Cr3Si(100) (Pm-3n) grown on ZrN(100) (Fm-3m), fit 2
functional: r²SCAN+rVV10
work of separation (WoS): 2.88 J/m^2
d_min (film–substrate): 1.97 Å
V_CPD: 1.92 eV

ScAl3N4(010) (Cm) [wurtzite (11-20)] contacted by Mo5Si3(101) (I4/mcm)
functional: r²SCAN+rVV10 with HSE06 band edges
remark: this method failed a lab check: a barrier's change between two metals on one substrate
n-SBH: 2.09 eV
p-SBH: 2.95 eV